Simulation summary

Crystal  Space group  Case  Functional  Remark  Result  measured
Mn$_3$WO$_6$  R-3, No. 148  -  HSE  with a line 81% as strong at 317 cm⁻¹  HSE06 frequency of the most intense IR mode 553 cm⁻¹  -
Cu$_2$CdGeSe$_3$S  Cm, No. 8  -  r²SCAN  -  r2SCAN-BTE phonon thermal conductivity at room temperature, maximised over all directions 4.44 W/mK  -
Al$_2$S$_3$  P-3m1, No. 164  -  HSE06+D3  -  computed minimum direct energy gap 2.71 eV; density 2.83 g/cm3; ΔE vs. competing phases 73 meV/atom  Al2S3 (P61): band gap 4.1 eV; Al2S3 (phase not stated): density 2.33 g/cm³ (single crystal, X-ray density, X-ray diffraction)
Ba$_2$OTe  P4/nmm, No. 129  -  a model fitted to full electron-phonon transport (PBEsol, on bands fitted to HSE06's)  -  n-type PF_max (averaged over directions, model fitted to full electron-phonon matrix elements) 2.0 μW/(cm K²)  -
MnIrSi  Pnma  (101) surface  r²SCAN  -  surface energy γ 1.9 J/m^2  -
Ba$_3$Ca$_2$Si$_2$N$_6$  C2/c, No. 15  -  r²SCAN  -  r2SCAN-BTE phonon thermal conductivity at room temperature, maximised over all directions 2.89 W/mK  -
InGeSe  R-3m  -  r2SCAN+rVV10, without spin-orbit coupling, averaged at 300 K, over all directions  -  direction-averaged hole mass 0.20 m_e  -
LaGeS$_3$  P2$_1$/c, No. 14  -  r2SCANh  -  magnetic moment 0.0 Bohr magnetons per atom  -
ZrVCl$_6$  P-31c, No. 163  temperature: 300, mass of: Zr, mass: 178.5  Boltzmann equation in r2SCAN+U+rVV10, with Zr's mass set to 178.5  -  average phonon linewidth-to-frequency ratio at room temperature from the r2SCAN+U Boltzmann transport equation with the mass of one element modified 1.90 %; relative coherence contribution to the lattice thermal conductivity at room temperature (BTE, r2SCAN+U, mass of one element modified) 6.00 %; proportion of heat-carrying phonon scattering caused by 4-phonon interactions at room temperature (Peierls-Boltzmann equation, r2SCAN with a Hubbard U correction, one element assigned a different mass) 12.0 %; κ-weighted median phonon MFP at room temperature with mass substitution on one element (Boltzmann transport, r2SCAN with Hubbard U) 18.1 nm  -
CuGa$_3$As$_2$Te$_2$  P-4m2, No. 115  -  r2SCAN+rVV10  -  density 5.71 g/cm3; ΔE vs. competing phases 16 meV/atom; cohesive energy E$_c$ 3.41 eV per atom  -
(11-1)-oriented NiPtSi$_2$ surface  P2$_1$/m, No. 11  non-spin-polarized  r²SCAN  -  work function 4.9 eV  -
Nb$_8$In  I4/mmm, No. 139  -  r²SCAN  -  computed electronic band gap 0.0 eV  -
LaNiGe$_2$  Cmcm, No. 63  -  r2SCAN with the coupling to phonons  -  γ (r2SCAN) 6.00 mJ/(mol K²)  -
CaZn  Cmcm, No. 63  -  r²SCAN  -  magnetic moment 0.0 Bohr magnetons per atom  -
InGa$_7$N$_8$  Cm, No. 8  -  perturbation theory (r2SCAN)  -  clamped-ion permittivity ε$_∞$ used for AMSET transport calculations 5.7  -
Cu$_2$CdGeTe$_2$Se$_2$  Fmm2, No. 42  -  r2SCAN+rVV10  -  density 5.92 g/cm3; ΔE vs. competing phases 30 meV/atom; cohesive energy E$_c$ 3.28 eV per atom  -
perovskite PrScO$_3$  -  -  r²SCAN  -  lattice thermal conductivity along the a axis at room temperature from the Boltzmann transport equation with r2SCAN 5.04 W/mK; lattice thermal conductivity along the b axis at room temperature (BTE, r2SCAN) 5.52 W/mK; c-axis lattice thermal conductivity at room temperature from the Boltzmann transport equation with r2SCAN 5.90 W/mK; phonon mean free path at 50% cumulative lattice thermal conductivity at room temperature (BTE, r2SCAN) 71.2 nm; average lattice thermal conductivity κ$_L$ at room temperature without isotope scattering (Boltzmann transport equation, r2SCAN) 5.49 W/mK; r2SCAN BTE 4ph share of heat-carrying phonon scattering at room temperature 8.8 %  -
(10-12)-oriented LaPd$_5$ surface  P6/mmm, No. 191  -  r²SCAN  -  surface energy γ 1.6 J/m^2  -
Ca$_4$ZrN$_4$  P-1, No. 2  -  r²SCAN  -  density 3.35 g/cm3; ΔE vs. competing phases -7 meV/atom; cohesive energy E$_c$ 5.01 eV per atom  -
Na4GeO4  P-1  -  r²SCAN  -  magnetic moment 0.0 Bohr magnetons per atom  -
La2MgZrO6  P21/c  -  DD-r2SCANH with spin-orbit coupling  -  DD-r2SCANH minimum direct gap minus fundamental gap 0.00 eV  -
Fe2Co3Ga  P-62m  -  r²SCAN  -  density 8.58 g/cm3; ΔE vs. competing phases 235 meV/atom; cohesive energy E$_c$ 4.41 eV per atom; DOS at the Fermi level 0.61 per eV per atom  -
Ca$_4$CoO$_6$  R-3c, No. 167  -  r2SCAN+U  -  atomic volume 12 Å3/atom  -
Ca$_2$Pd$_3$O$_8$  C2/m, No. 12  temperature: 300  r2SCAN+rVV10  -  c-axis lattice thermal conductivity at room temperature from the Boltzmann transport equation with r2SCAN 21.57 W/mK  -
Heusler Ni$_2$MnSb  Fm-3m, No. 225  -  GGA-PBEsol  the magnetic order is undecided  magnetic moment 1.0 Bohr magnetons per atom  saturation moment per atom 0.825 μB
ZnAlAsS  R3m, No. 160  -  AMSET without the carriers' screening of phonons (r2SCAN's bands fitted to HSE06's, with spin-orbit coupling)  -  AMSET electron drift mobility at T = 900 K 63 cm2/V·s; maximum n-type power factor at 900 K (AMSET) 15.4 μW/(cm K²); AMSET-predicted Seebeck coefficient α at 900 K for 10¹⁹ cm⁻³ electron doping -256 uV/K; peak dimensionless figure of merit for electron carriers at 900 K with an assumed phonon thermal conductivity κ$_{ph}$ 0.45; μ$_e$ (AMSET, 900 K, second-best axis) 63 cm2/V·s; 1/τ$_{POP}$ (electrons, pure crystal, 900 K) 111.9 per ps  -
Tb$_6$CoTe$_2$  Pmc2$_1$, No. 26  non-spin-polarized  r2SCAN+rVV10  -  atomic volume 26 Å3/atom  -
TcAlSi  I4mm, No. 107  -  r²SCAN  -  density 6.34 g/cm3; cohesive energy E$_c$ 5.51 eV per atom  -
Al$_4$Bi$_3$As  P-43m, No. 215  -  Boltzmann equation in r2SCAN+rVV10  -  off-diagonal share of the lattice thermal conductivity at room temperature from r2SCAN Boltzmann transport 1.00 %; r2SCAN Boltzmann-transport lattice thermal conductivity anisotropy (highest/lowest direction) at room temperature 1.00; smallest eigenvalue of the κ$_L$ tensor at room temperature (r2SCAN-BTE) 17.81 W/mK; ⟨Γ/ω⟩ (phonon BTE, r2SCAN, 300 K) 0.30 %; directionally averaged lattice thermal conductivity κ$_L$ at room temperature from the r2SCAN phonon BTE 17.81 W/mK  -
Ca3Pt7Si4  C2/m  -  r²SCAN  -  formation enthalpy -1.0 eV per atom  -
(401)-oriented As$_2$Se$_3$ surface  C2/m, No. 12  -  r2SCAN+rVV10  -  surface energy γ 0.2 J/m^2  -
(10-10)-oriented Nb$_2$InC MAX phase surface  -  -  r²SCAN  -  work function 4.0 eV  -